Calculated properties

According to r2SCAN+rVV10, BiInO2 (space group P63/mmc) (face: (0 0 1), rich: Bi) has a surface energy of the most stable (001) termination in the Bi-rich limit of 0.97 J/m2 and a (001) work function (most stable termination, Bi-rich limit) of 3.49 eV.